orthorhombic Mg3PN in #62 / DFT-r2SCAN / formation energy per atom -0.89 eV/atom
Sc2MoC3 in Pbam / DFT-r2SCAN / formation energy per atom -0.48 eV/atom
monoclinic HoPm2Rb3Te6 in #12 / r2SCAN+rVV10 / formation energy per atom -1.66 eV/atom
Na3In3USe8 in R-3m / r2SCAN+rVV10 / formation energy per atom -1.07 eV/atom
triclinic NiMg7Si4O16 in #2 / r2SCAN+U / formation energy per atom -3.03 eV/atom
monoclinic Cs3PuP2O8 in #12 / DFT-r2SCAN / formation energy per atom -2.69 eV/atom
HfNi2Pt in P4/mmm / DFT-r2SCAN / formation energy per atom -0.74 eV/atom
monoclinic RuCd2F8 in #12 / DFT-r2SCAN / formation energy per atom -2.22 eV/atom